Computed values

r2SCAN+rVV10 predicts that Sr2ZnSbAs (space group Cmc21) has a shear modulus of 26.1 GPa, a modulus of elasticity in tension of 65.3 GPa, a Poisson ratio of 0.25, a ρ_calc of 4.97 g/cm3, a bulk modulus of 43.5 GPa and an A^U of 0.46.

r²SCAN gives Fe7Al3 (space group C2/m) a shear modulus of 58.4 GPa, a modulus of elasticity in tension of 155 GPa, a Poisson ratio of 0.33, a ρ_calc of 6.36 g/cm3, a bulk modulus of 150 GPa and an A^U of 5.4.

r2SCAN+rVV10 gives Au2HfTe3 (space group C2/m) a shear modulus of 21.2 GPa, a modulus of elasticity in tension of 55.8 GPa, a Poisson ratio of 0.31, a ρ_calc of 9.87 g/cm3, a bulk modulus of 47.3 GPa and an A^U of 0.78.

r²SCAN predicts that ZnRh5Mn4 (space group P4/mmm, #123) has a shear modulus of 86.8 GPa, a modulus of elasticity in tension of 225 GPa, a Poisson ratio of 0.30, a ρ_calc of 9.67 g/cm3, a bulk modulus of 184 GPa and an A^U of 0.33.